Simulation summary

We ran r²SCAN shifted to the HSE06 gap on wurtz-stannite Cu<sub>2</sub>MnSiSe<sub>4</sub> and found that its calculated onset above band gap is 0.12 eV, its onset of direct absorption at 10 per μm is 2.92 eV, its direct absorption at 589 nm is 0.17 per μm and its efficiency of an ideal solar cell 0.5 μm thick by direct absorption is 17.8 %. We ran r2SCAN on ZrCu<sub>2</sub> (space group Cmcm) and found that its states at the Fermi level is 0.28 per eV per atom.